DFT results

rev-vdW-DF2//r2SCAN+rVV10 gives the etch step (*O)2SiF2 + F(g) → (*O)SiF3 + *O• (F• breaking the Si-O back bond, from the Si side; once the site has reacted with 1 HF) on α-cristobalite SiO₂(101), θ(F) = 4.9 nm⁻² (cell area 1.63 nm²) (remark: not checked against measurements; a structure isn't fully relaxed) an adsorption energy before reaction (negative if bound) of -0.54 eV.